[ωB97M-V without VV10//ωB97X-D3(BJ)] gaseous GaCl3(NCMe), name: (acetonitrile)trichlorogallium (remark: not checked against measurements): static electronic polarizability (αxx + αyy + αzz)/3 = 14.8 Å³
[ωB97M-V without VV10//ωB97X-D3(BJ)] gaseous CoCl, name: cobalt monochloride (remark: not checked against measurements): static electronic polarizability (αxx + αyy + αzz)/3 = 7.02 Å³
[ωB97M-V without VV10//ωB97X-D3(BJ)] gaseous TiCl3(StBu), name: (tert-butanethiolato)trichlorotitanium (remark: not checked against measurements): static electronic polarizability (αxx + αyy + αzz)/3 = 22.8 Å³
[ωB97M-V without VV10//ωB97X-D3(BJ)] gaseous Si(vinyl)Cl, name: chloro(vinyl)silicon (remark: not checked against measurements): static electronic polarizability (αxx + αyy + αzz)/3 = 10.7 Å³
[ωB97M-V without VV10//ωB97X-D3(BJ)] gaseous Ta(NtBu)F, name: (tert-butylimido)fluorotantalum (remark: not checked against measurements; spin-contaminated): static electronic polarizability (αxx + αyy + αzz)/3 = 18.4 Å³
[ωB97M-V without VV10//ωB97X-D3(BJ)] gaseous Zn(SMe), name: (methanethiolato)zinc (remark: not checked against measurements): static electronic polarizability (αxx + αyy + αzz)/3 = 11.0 Å³
[ωB97M-V without VV10//ωB97X-D3(BJ)] gaseous SiCl2(NCO), name: dichloro(isocyanato)silicon (remark: not checked against measurements): static electronic polarizability (αxx + αyy + αzz)/3 = 11.6 Å³
[ωB97M-V without VV10//ωB97X-D3(BJ)] gaseous LaCl2(SH), name: dichloro(sulfanyl)lanthanum (remark: not checked against measurements): static electronic polarizability (αxx + αyy + αzz)/3 = 14.5 Å³
[ωB97M-V without VV10//ωB97X-D3(BJ)] gaseous Al(OH), name: hydroxoaluminium (remark: not checked against measurements): static electronic polarizability (αxx + αyy + αzz)/3 = 6.63 Å³
[ωB97M-V without VV10//ωB97X-D3(BJ)] gaseous Ir(OMe)2, name: dimethoxoiridium (remark: not checked against measurements; a ground state's spin is unsure): static electronic polarizability (αxx + αyy + αzz)/3 = 12.1 Å³
[ωB97M-V without VV10//ωB97X-D3(BJ)] gaseous P(CF3), name: (trifluoromethyl)phosphorus (remark: not checked against measurements): static electronic polarizability (αxx + αyy + αzz)/3 = 6.13 Å³
[ωB97M-V without VV10//ωB97X-D3(BJ)] gaseous SiHMeCl, name: chlorohydrido(methyl)silicon (remark: not checked against measurements): static electronic polarizability (αxx + αyy + αzz)/3 = 8.66 Å³
[ωB97M-V without VV10//ωB97X-D3(BJ)] gaseous GeCl4(py), name: tetrachloro(pyridine)germanium (remark: not checked against measurements): static electronic polarizability (αxx + αyy + αzz)/3 = 22.4 Å³
[ωB97M-V without VV10//ωB97X-D3(BJ)] gaseous TiCpMe3, name: (cyclopentadienyl)trimethyltitanium (remark: not checked against measurements): static electronic polarizability (αxx + αyy + αzz)/3 = 19.5 Å³
[ωB97M-V without VV10//ωB97X-D3(BJ)] gaseous GaH2(OEt), name: ethoxodihydridogallium (remark: not checked against measurements): static electronic polarizability (αxx + αyy + αzz)/3 = 8.93 Å³
[ωB97M-V without VV10//ωB97X-D3(BJ)] gaseous FeCp, name: (cyclopentadienyl)iron (remark: not checked against measurements; a ground state's spin is unsure): static electronic polarizability (αxx + αyy + αzz)/3 = 13.8 Å³
[ωB97M-V without VV10//ωB97X-D3(BJ)] gaseous VO2F, name: fluorodioxovanadium (remark: not checked against measurements): static electronic polarizability (αxx + αyy + αzz)/3 = 5.18 Å³
[ωB97M-V without VV10//ωB97X-D3(BJ)] gaseous SiCl2(NHtBu), name: (tert-butylamido)dichlorosilicon (remark: not checked against measurements): static electronic polarizability (αxx + αyy + αzz)/3 = 17.1 Å³
[ωB97M-V without VV10//ωB97X-D3(BJ)] gaseous Rh(OAc), name: (acetato)rhodium (remark: not checked against measurements): static electronic polarizability (αxx + αyy + αzz)/3 = 8.68 Å³
[ωB97M-V without VV10//ωB97X-D3(BJ)] gaseous AlBr3(thf), name: tribromo(tetrahydrofuran)aluminium (remark: not checked against measurements): static electronic polarizability (αxx + αyy + αzz)/3 = 20.2 Å³
[ωB97M-V without VV10//ωB97X-D3(BJ)] gaseous WO2I2, name: diiododioxotungsten (remark: not checked against measurements): static electronic polarizability (αxx + αyy + αzz)/3 = 16.8 Å³
[ωB97M-V without VV10//ωB97X-D3(BJ)] gaseous WCl5(OEt), name: pentachloro(ethoxo)tungsten (remark: not checked against measurements): static electronic polarizability (αxx + αyy + αzz)/3 = 23.7 Å³
[ωB97M-V without VV10//ωB97X-D3(BJ)] gaseous NHtBu, name: tert-butylaminyl radical (remark: not checked against measurements): static electronic polarizability (αxx + αyy + αzz)/3 = 9.05 Å³
[ωB97M-V without VV10//ωB97X-D3(BJ)] gaseous Al(CH2tBu)Cl2, name: dichloro(neopentyl)aluminium (remark: not checked against measurements): static electronic polarizability (αxx + αyy + αzz)/3 = 16.8 Å³